DFT results

According to DFT-r2SCAN, monoclinic Ga3AlAsSb3 (Cm) has an average distance from Ga to its 4 nearest neighbors of 2.608 angstrom.
At the DFT-r2SCAN level, monoclinic In3Al3GaSbAs6 (Cm) shows an average distance from Ga to its 4 nearest neighbors of 2.527 angstrom and an average distance from Al to its 4 nearest neighbors of 2.487 angstrom.
At the DFT-r2SCAN level, monoclinic AlGa3O6 (Cm) shows an average distance from Ga to its 4 nearest neighbors of 1.923 angstrom and an average distance from Al to its 4 nearest neighbors of 1.786 angstrom.
According to DFT-r2SCAN, orthorhombic CaAlGaTe4 (Ama2) has an average distance from Ga to its 4 nearest neighbors of 2.641 angstrom.
At the rVV10 level, triclinic In3GaTe4I4 (P1) shows an average distance from Ga to its 4 nearest neighbors of 2.707 angstrom.
At the DFT-HSE06 level, monoclinic AlGa3TiO8 (Cm) shows an average distance from Ga to its 4 nearest neighbors of 1.875 angstrom and an average distance from Al to its 4 nearest neighbors of 1.902 angstrom.
According to DFT-PBEsol, triclinic In2AlGaSe4 (P1) has an average distance from Ga to its 4 nearest neighbors of 2.430 angstrom.
At the DFT-r2SCAN level, Al3GaP4 (Amm2) shows an average distance from Ga to its 4 nearest neighbors of 2.373 angstrom.